Formula & Space group & System & Method & Remark & Defect formation energy [eV] \\
\hline
monoclinic ZrSnSe4 & #12 & neutral point defect Sn_Zr, pure-element reservoirs, 36-atom supercell & PBE+D3(BJ) & - & 2.8 \\
tetragonal RbTl2Bi & #139 & neutral point defect Vac_Tl, -0.8% biaxial (001) strain, 32-atom supercell, elemental reference states & GGA-PBEsol & - & 0.3 \\
monoclinic Sc4InN5 & #12 & neutral point defect Vac_Sc (site 2 of 2), pure-element reservoirs, 30-atom supercell & GGA-PBEsol & - & 9.4 \\
cubic PdTe2 & #205 & neutral point defect Vac_Pd, 24-atom supercell, Te-rich conditions & DFT-LDA & doubtful: it includes the strain energy of another functional's geometry & 0.5 \\
hexagonal K3Cl2Br & #187 & neutral point defect Vac_K (next to 3 Br and 3 Cl), pure-element reservoirs, 24-atom supercell & PBE+D3(BJ) & doubtful: it includes the strain energy of another functional's geometry & 5.1 \\
trigonal MgHgZnTe3 & #156 & neutral point defect Cu_i, pure-element reservoirs, 24-atom supercell & MACE-MPA-0+D3(BJ) (machine-learned potential) & - & 1.1 \\
Ag2PdO2 & Immm & neutral Ag-on-Pd antisite, 35-atom cell, from the pure elements & GGA-PBE & - & 0.8 \\
trigonal PbSb2O6 & #162 & neutral point defect Pb_i, pure-element reservoirs, 27-atom supercell & r²SCAN & - & 2.7 \\